Calculated properties

[r2SCAN+rVV10] amorphous HfSiO4, reaction Hf-O + H2 → Hf-H + H-O of one molecule with one Hf-O bond, at one 1.94 Å bond picked for a low transition state and for a low product, with the attacked Hf bonded to 7 O, and the leaving O to 2 Hf at an angle of 122° to the bond, with the molecule beside it, before it reacts (remark: a learned potential made the glass; other bonds change too): distance of the departing oxygen atom from the attacked hafnium atom = 1.96 angstrom, Hf–H distance (attacked atom to the molecule's attacking atom) = 2.32 angstrom, distance of the transferred hydrogen from the incoming molecule's attacking hydrogen = 0.76 angstrom, distance between the leaving O and the transferred H = 2.21 angstrom
[r2SCAN+rVV10] HfO2 (amorphous), reaction Hf-O + H2O → Hf-OH + H-O of one molecule with one Hf-O bond, initial state with the molecule next to one typical site: 2.48 Å bond, target Hf with 7 O neighbors, leaving O with 3 Hf neighbors, angles to the bond 96° and 138° (remark: a learned potential made the glass; other bonds change too): distance of the departing oxygen atom from the attacked hafnium atom = 3.10 angstrom, distance between the attacked Hf and the O of the molecule = 2.78 angstrom, interatomic distance between the reacting molecule's O and the migrating H = 1.02 angstrom, distance between the leaving O and the transferred H = 1.65 angstrom